K2Ni(CO3)2 (R-3m) by r2SCAN+U => electron band mass 3.50 mₑ
Fr2KCrCl6 (Fm-3m) by r2SCAN+U+rVV10 => electron band mass 2.30 mₑ
PaPuVO6 (P-31c) by r²SCAN => electron band mass 4.30 mₑ
defect chalcopyrite HgIn2Te4 by r2SCAN+rVV10 => electron band mass 0.11 mₑ
Ba2BePuS5 (Cmc2_1) by r2SCAN+rVV10 => electron band mass 8.40 mₑ
SrNi2S3 (P41212) by r²SCAN => electron band mass 1.20 mₑ
TlErIn2Br6 (R3) by r2SCAN+rVV10 => electron band mass 1.30 mₑ
SrYON (Pbcm) by r²SCAN => electron band mass 0.44 mₑ